Simulation summary

β-Ga₂O₃:Mn (C2/m) with [Mn] = 1.6×10²¹ cm⁻³ (4.17% of the Ga sites), neutral impurity under periodic boundary conditions, site surrounded by 6 O, site-symmetry group m (Cs), cell held at the undoped r2SCAN lattice, without spin-orbit coupling by r2SCAN meta-GGA (remark: not checked against measurements; another form is close in energy, and other methods may prefer it) -> average energy of the majority-spin Mn d-derived valence-band level, referenced to the valence band maximum -0.14 eV, bottom of the majority-spin Mn d level in the valence band (above the valence band edge) -0.47 eV, top of the majority-spin Mn-d-derived valence-band states above the valence band maximum 0.08 eV, filling of the majority-spin Mn d level in the valence band 100 %, share on Mn of the majority-spin Mn d level in the valence band 30 %